formula, system, functional, "d(C_ads–Ru_surf), shortest [Å]", "r_max(C–C), adsorbate-internal bonds [Å]"
cyclo[C(CHCH2)CHCHCHCHCH] adsorbed on Ru(0001) precovered with 2.0 CN per nm², simulation cell of 1.02 nm² in the surface plane, rev-vdW-DF2, 2.14, 1.46